First-principles data

Task: estimate the PET-MAD-S 1.6 (machine-learned potential) result for Cu2CdGeS2Se2 (Fmm2, No. 42).
Answer: arithmetic mean of the Voigt and Reuss shear moduli 23.99 GPa, Hill Young's modulus E_H 63.93 GPa, Poisson's ratio (Voigt–Reuss–Hill average) 0.333, polycrystalline longitudinal sound velocity 4.296 km s⁻¹, transverse elastic wave velocity in the polycrystal 2.151 km s⁻¹ and Debye temperature from elastic constants 258.8 K

Q: What does PET-OMAD-S (machine-learned potential) give for ordered Sc2CS0.5Se0.5 (P-6m2, No. 187)?
A: The arithmetic mean of the Voigt and Reuss shear moduli is 88.68 GPa, the Hill Young's modulus E_H is 213.2 GPa, the elastic stiffness constant C11 is 228.2 GPa, the elastic stiffness constant C12 is 57.86 GPa, the elastic stiffness constant C13 is 65.02 GPa and the elastic stiffness constant C33 is 241.7 GPa.

Task: estimate the PET-OMat-S (machine-learned potential) result for zinc silicon nitride (R-3m, No. 166).
Answer: arithmetic mean of the Voigt and Reuss shear moduli 77.85 GPa, Hill Young's modulus E_H 209.0 GPa, elastic stiffness constant C11 483.5 GPa, elastic stiffness constant C12 140.1 GPa, elastic stiffness constant C13 98.17 GPa and elastic stiffness constant C33 369.7 GPa

Task: estimate the PET-OMAD-S+D3(BJ) (machine-learned potential) result for PtBr2ClI (C2/m, No. 12).
Answer: arithmetic mean of the Voigt and Reuss shear moduli 18.38 GPa, Hill Young's modulus E_H 46.89 GPa, highest zone-center phonon frequency of the computed cell 285.4 cm^-1, PtCl3I–PtBr3I mixing energy (C2/m endmembers as reference) 9.672 meV atom⁻¹ and Poisson's ratio (Voigt–Reuss–Hill average) 0.276

Task: estimate the PET-OMAD-S (machine-learned potential) result for Sc6In2O (Fm-3m, No. 225).
Answer: arithmetic mean of the Voigt and Reuss shear moduli 46.57 GPa, Hill Young's modulus E_H 116.4 GPa, elastic stiffness constant C11 125.2 GPa, elastic stiffness constant C12 53.47 GPa, elastic stiffness constant C44 55.45 GPa and Poisson's ratio (Voigt–Reuss–Hill average) 0.249

Task: estimate the PET-OMAD-S (machine-learned potential) result for Y4AgAl3 (Pmmm, No. 47).
Answer: arithmetic mean of the Voigt and Reuss shear moduli 21.15 GPa, Hill Young's modulus E_H 56.93 GPa, Poisson's ratio (Voigt–Reuss–Hill average) 0.346, polycrystalline longitudinal sound velocity 4.264 km s⁻¹, transverse elastic wave velocity in the polycrystal 2.068 km s⁻¹ and Debye temperature from elastic constants 243.8 K

Task: estimate the PET-OMat-S (machine-learned potential) result for Co2LiSn (Fm-3m, No. 225).
Answer: arithmetic mean of the Voigt and Reuss shear moduli 59.33 GPa, Hill Young's modulus E_H 153.0 GPa, elastic stiffness constant C11 168.6 GPa, elastic stiffness constant C12 97.56 GPa, elastic stiffness constant C44 83.66 GPa and Poisson's ratio (Voigt–Reuss–Hill average) 0.290

Task: estimate the PET-OMAD-S (machine-learned potential) result for ScAg5 (P-62m, No. 189).
Answer: arithmetic mean of the Voigt and Reuss shear moduli 34.29 GPa, Hill Young's modulus E_H 93.08 GPa, elastic stiffness constant C11 159.7 GPa, elastic stiffness constant C12 95.12 GPa, elastic stiffness constant C13 71.89 GPa and elastic stiffness constant C33 179.5 GPa

Q: What does BEEF-vdW give for ordered RbCd0.5Zn0.5Bi (P-6m2, No. 187)?
A: The arithmetic mean of the Voigt and Reuss shear moduli is 11.06 GPa, the Hill Young's modulus E_H is 27.33 GPa, the elastic stiffness constant C11 is 46.57 GPa, the elastic stiffness constant C12 is 17.43 GPa, the elastic stiffness constant C13 is 5.55 GPa and the elastic stiffness constant C33 is 21.24 GPa.

Q: What does DFT-LDA give for In4NAs2Bi (I-4, No. 82)?
A: The arithmetic mean of the Voigt and Reuss shear moduli is 24.01 GPa, the Hill Young's modulus E_H is 64.11 GPa, the elastic stiffness constant C11 is 87.93 GPa, the elastic stiffness constant C12 is 53.82 GPa, the elastic stiffness constant C13 is 53.58 GPa and the elastic stiffness constant C33 is 84.45 GPa.

Task: estimate the MACE-MPA-0 (machine-learned potential) result for Ti4N2PAs (P-6m2, No. 187).
Answer: arithmetic mean of the Voigt and Reuss shear moduli 114.2 GPa, Hill Young's modulus E_H 290.4 GPa, elastic stiffness constant C11 333.6 GPa, elastic stiffness constant C12 139.9 GPa, elastic stiffness constant C13 162.5 GPa and elastic stiffness constant C33 308.9 GPa

Task: estimate the MACE-MPA-0 (machine-learned potential) result for TiNbC2 (Pmm2, No. 25) (remark: doubtful: the cell is unstable against strain in DFT).
Answer: arithmetic mean of the Voigt and Reuss shear moduli 50.40 GPa, Hill Young's modulus E_H 142.8 GPa, Poisson's ratio (Voigt–Reuss–Hill average) 0.416, polycrystalline longitudinal sound velocity 7.641 km s⁻¹, transverse elastic wave velocity in the polycrystal 2.890 km s⁻¹ and Debye temperature from elastic constants 434.6 K

Task: estimate the MACE-MPA-0 (machine-learned potential) result for TiW2Nb3C3 (R3, No. 146).
Answer: arithmetic mean of the Voigt and Reuss shear moduli 81.45 GPa, Hill Young's modulus E_H 219.1 GPa, elastic stiffness constant C11 389.6 GPa, elastic stiffness constant C12 157.5 GPa, elastic stiffness constant C13 155.7 GPa and elastic stiffness constant C33 403.6 GPa

Q: What does GGA-PBEsol give for Ti6AgGe (P-6m2)?
A: The arithmetic mean of the Voigt and Reuss shear moduli is 48.24 GPa, the Hill Young's modulus E_H is 129.0 GPa, the elastic stiffness constant C11 is 194.7 GPa, the elastic stiffness constant C12 is 116.0 GPa, the elastic stiffness constant C13 is 84.11 GPa and the elastic stiffness constant C33 is 233.9 GPa.

Q: What does GGA-PBEsol give for ordered In0.5Al0.5Se (C2/c, No. 15)?
A: The arithmetic mean of the Voigt and Reuss shear moduli is 12.90 GPa, the Hill Young's modulus E_H is 32.57 GPa, the Poisson's ratio (Voigt–Reuss–Hill average) is 0.262, the polycrystalline longitudinal sound velocity is 2.844 km s⁻¹, the transverse elastic wave velocity in the polycrystal is 1.615 km s⁻¹ and the Debye temperature from elastic constants is 182.4 K.

Q: What does PBEsol+D3 give for CsInO2 (R-3m, No. 166)?
A: The arithmetic mean of the Voigt and Reuss shear moduli is 48.59 GPa, the Hill Young's modulus E_H is 124.8 GPa, the elastic stiffness constant C11 is 184.2 GPa, the elastic stiffness constant C12 is 69.91 GPa and the elastic stiffness constant C13 is 47.74 GPa.